one-shot HSE06 on r2SCAN+rVV10 orbitals and geometries run on isolated slab with 6 metal-atom layers built from bulk ferroelectric Pca21 HfO2 in the (100) orientation, polar axis c, 1×2 cell, bare, doped with 1 Ti for Hf per 51 Å² cell, dopants in the outermost cation layer (remark: the same calculation in r2SCAN+rVV10 missed its lab check; the doped film is only metastable with the dopants in the middle) finished: energy of Ti segregation from the film's central layers (negative if exothermic) = -0.771 eV per Ti
r2SCAN+rVV10 run on vacuum-separated Hf0.5Zr0.5O2 (101) slab containing 6 cation planes and constructed from the tetragonal structure (space group P42/nmc), indexed on a 3.6 × 3.6 × 5.2 Å cell, Hf and Zr in alternate planes, bare, doped with 1 Ti for Hf per 45 Å² cell, dopants in the outermost cation layer (remark: this method missed its lab check; the doped film is only metastable) finished: energy of Ti segregation from the film's central layers (negative if exothermic) = 0.014 eV per Ti
r2SCAN+rVV10 run on isolated slab with 6 metal-atom layers built from bulk ferroelectric Pca21 ZrO2 in the (100) orientation, polar axis c, 1×2 cell, bare, doped with 1 Ti for Zr per 51 Å² cell, dopants in the outermost cation layer (remark: this method missed its lab check; includes the doped film's leaving its phase with the dopants in the middle) finished: energy of Ti segregation from the film's central layers (negative if exothermic) = -0.389 eV per Ti